{"formula": "BaHfSb2O8", "sg": "C2/m", "case": "-1.5% biaxial strain in the (001) plane", "xc": "DFT-PBEsol", "energy relative to the unstrained cell [meV/atom]": 2.582, "mean in-plane stress, positive in tension [GPa]": -1.418}
{"formula": "Rb2CoF4", "sg": "I4/mmm", "case": "+2% uniaxial strain along [110]", "xc": "DFT-r2SCAN", "remark": "doubtful", "energy relative to the unstrained cell [meV/atom]": 1.352}
{"formula": "CsCl-type IrAl", "case": "uniaxially strained by +1% along [110]", "xc": "PET-MAD-S 1.6 (machine-learned potential)", "energy relative to the unstrained cell [meV/atom]": 1.333, "uniaxial stress, positive in tension [GPa]": 3.079}
{"formula": "orthorhombic ordered Cu2HgSn0.5Ge0.5Se4", "sg": "Amm2", "case": "[010]–[100] shear strain: +2.25%", "xc": "DFT-r2SCAN", "energy relative to the unstrained cell [meV/atom]": 0.452, "shear stress [GPa]": 0.295}